* AlPbPd$_2$ [P2$_1$/c]: HSE06 calculated electronic band gap 0.0 eV
* MoNb$_2$O$_8$ [Cmm2]: r²SCAN V/N 14 Å3/atom
* ilmenite-type O$_3$SnZn, ε_[0001] = -2%, uniaxial: HSE06 ⟨ε$_⊥$⟩ 0.428 %
* C$_6$HfSi$_4$V [Cm]: MACE-MPA-0 (machine-learned potential) arithmetic mean of the Voigt and Reuss shear moduli 67.78 GPa, modulus of elasticity (Hill average) 180.2 GPa, Poisson's ratio ν$_H$ in the Hill approximation 0.329, longitudinal wave velocity of the polycrystalline aggregate 7.333 km s⁻¹, polycrystalline transverse sound velocity 3.701 km s⁻¹, Debye temperature derived from elastic moduli 546.2 K